Computed values

PBEsol run on BaCuLuNiO₅ [P4mm] finished: reflectance at 589 nm = 44.20 %, refractive index at 589 nm = 1.399, extinction coefficient at 589 nm = 2.067, refractive index at 193 nm = 2.156, extinction coefficient at 193 nm = 0.685
HSE06 run on Ge₂Hg₂SSe [Fmm2] (remark: doubtful: it includes the strain energy of another functional's geometry) finished: energy relative to the Pmm2 order = -4.859 meV/atom
r2SCAN run on HfTaZr [P3m1] (remark: doubtful) finished: volume = 21.0 Å³ per atom
r2SCAN+rVV10 run on RhC4N2H4Br2 [Cmmm] finished: volume = 12.4 Å³ per atom
SevenNet-l3i5 (machine-learned potential) run on perovskite O₃RbU (remark: without LO-TO splitting) finished: top optical phonon = 356 cm⁻¹
BEEF-vdW run on MoNb₃Ru₂ [P4/mmm], +2% biaxial strain in the (001) plane finished: volume = 16.7 Å³ per atom
PBEsol run on IrRu₅ [Cmmm], at 6 GPa finished: calculated band gap = 0.00 eV
PBEsol run on CoNi2InSb [P3m1] finished: density of states within about 0.2 eV of the Fermi level = 0.774 states/eV per atom, shear modulus (Hill average) = 56.26 GPa, Young's modulus (Hill average) = 149.7 GPa, elastic constant C11 = 237.6 GPa, elastic constant C12 = 151.0 GPa, elastic constant C13 = 75.43 GPa
HSE06 run on AgAuNiPd₃ [P-6m2] finished: net moment = 0.18 μB per atom
PBEsol run on UPt2 [Cmcm] finished: density of states within about 0.2 eV of the Fermi level = 2.227 states/eV per atom, spin polarisation near the Fermi level = 61.06 %, largest spin moment on one atom = 1.018 μB
PBEsol run on Nb₃Ru₄Ti [I4/mmm] finished: bulk modulus = 249 GPa
PBEsol run on AsO₄Tl₃ [P-43n] finished: energy of formation = -0.96 eV per atom
r2SCAN run on BO₂SeY [Cmc2₁], +1.2% uniaxial strain along [010] finished: volume = 19.6 Å³ per atom
MACE-MPA-0 (machine-learned potential) run on Ni₂Si₂Zr [I4/mmm], -2% biaxial strain in the (100) plane finished: energy relative to the unstrained cell = 10.57 meV/atom, mean in-plane stress, positive in tension = -6.447 GPa
PET-OMat-S (machine-learned potential) run on CCdMnSc₂ [P4/mmm] (remark: not the ground state) finished: volume = 16.1 Å³ per atom
rMS-RPBEl run on SrPbCu2As2 [P-3m1] finished: volume = 22.1 Å³ per atom